Simulation summary

When HfZrTaTe2Se4 in No. 8 is calculated with rMGGAC, the density of states within about 0.4 eV of the Fermi energy is 0.378 states/eV per atom.
When the (001) surface of BaSO4 in Pnma (10.7 Å film) is calculated with DFT-HSE06, the computed bandgap is 6.79 eV.
We ran DFT-r2SCAN on substitutional Lu on the Sc site in intermetallic ScIrRh6 in No. 225 (1 out of 4) and found that its density of states within about 0.4 eV of the Fermi energy is 0.870 states/eV per atom.
We ran PBEsol+SOC on the (110) surface of Nb2CrMn in Fm-3m (10.8 Å film) and found that its computed bandgap is 0.00 eV.
We ran DFT-PBEsol on Cd substituting for Au in L10 AuCu in P4/mmm (1 in 16) and found that its density of states within about 0.4 eV of the Fermi energy is 0.289 states/eV per atom.
We ran DFT-HSE06 on a (100) film of YPd2Ga (about 7 Å thick, with In for the outermost Ga) and found that its density of states within about 0.2 eV of the Fermi energy is 0.498 states/eV per atom.
When the barium titanium manganese selenide Ba2TiMnSe6 in No. 164 is calculated with SevenNet-0 (machine-learned potential) (remark: not the ground state), the elastic tensor component C11 is 43.68 GPa, the elastic tensor component C12 is 27.92 GPa, the elastic tensor component C13 is 20.26 GPa, the elastic tensor component C33 is 48.52 GPa and the elastic tensor component C44 is -1.96 GPa.
We ran DFT-r2SCAN on LaLuCu2O6 in R32 and found that its atomic volume is 11.0 Å^3/atom.
We ran DFT-PBEsol on SrTe3 in P-421m and found that its lowest zone-center optical phonon frequency (negative if imaginary) is 27.59 cm⁻¹.
We ran DFT-PBEsol on the (11-20) surface of TaNiGa in P-6m2 (4.1 Å film) and found that its γ_surf is 2.08 J m⁻².
We ran DFT (LDA) on a film with its surfaces parallel to the (100) planes of intermetallic Mn3Ga2Al2 (~8 Å thick, indexed on the ordered crystal's axes) and found that its work function φ is 4.48 eV.
We ran DFT-HSE06 on Se substituting for S in BaPdS2 in Cmcm (1 in 16) and found that its computed width of the largest electronic gap close to EF is 1.327 eV and its computed gap between the highest occupied and lowest unoccupied levels is 1.327 eV.
We ran DFT-PBEsol on substitutional Zn on the Cu site in intermetallic Ca3Cu4Ga4 in No. 217 (1 out of 16) and found that its substitution energy is 0.05 eV.
We ran DFT-PBEsol on In8Bi4Se3S in No. 21 and found that its heat of formation is -0.21 eV atom⁻¹.
We ran DFT-r2SCAN on a (110) film of Mg2Sc3Ni2 (about 11 Å thick (on the ordered crystal's own axes), with Li for the outermost Mg) (remark: doubtful) and found that its work function φ is 3.34 eV.
We ran DFT-HSE06 on substitutional Re on the W site (site 1 of 2) in monoclinic tungstic oxide in No. 14 (1 out of 8) and found that its computed gap between the highest occupied and lowest unoccupied levels is 0.000 eV.
We ran DFT-r2SCAN on a neutral Cs vacancy (site 1 of 2) in Cs2AcLaS4 in P2/m (32-atom cell) and found that its mean outward displacement of first-shell atoms from the defect site is 0.058 angstrom and its maximum host-atom displacement is 0.150 angstrom.
We ran TM on Li2ScSbS4 in No. 10 and found that its atomic volume is 18.6 Å^3/atom.
We ran HLE17 on Rb8SeSTe2 in No. 10 and found that its average electron effective mass is 0.40 m0.
When pyrite-type ruthenium oxide is calculated with optPBE-vdW, the density of states within about 0.4 eV of the Fermi energy is 0.592 states/eV per atom.
We ran PBEsol+U on Ni substituting for Nb in rhombohedral KNbO3 in R3m (25% Ni) (remark: doubtful: the moment doesn't fit the electron count, so bands are partly filled on this k-mesh) and found that its total magnetization of the cell is 1.74 μ_B and its largest local spin magnetic moment μ_spin is 0.973 μ_B.
We ran PET-OMat-S (machine-learned potential) on ZnGa2S2Te2 in P1 and found that its heat of formation is -0.53 eV atom⁻¹.
When intermetallic TaNbCr2Mo8 in No. 12 is calculated with DFT (LDA), the density of states within about 0.4 eV of the Fermi energy is 0.618 states/eV per atom.
When Ga3Al3PSb5 in No. 25 is calculated with r2SCAN+rVV10, the computed width of the largest electronic gap close to EF is 0.700 eV and the computed gap between the highest occupied and lowest unoccupied levels is 0.700 eV.